{"compound": "GeSi2", "space_group": "C2/m, no. 12", "method": "GFN1-xTB (tight binding)", "average volume per atom [Å³/atom]": 22.7}
{"compound": "La3As2P", "space_group": "P-3m1, no. 164", "method": "HSEsol", "theoretical bandgap energy [eV]": 0.00}
{"compound": "InAl7N5P3", "space_group": "Pm", "method": "AM05", "theoretical bandgap energy [eV]": 0.18}
{"compound": "AlGa3N2P2", "space_group": "Cmm2, no. 35", "method": "PBEsol", "elastic Debye temperature θ_D [K]": 510.2}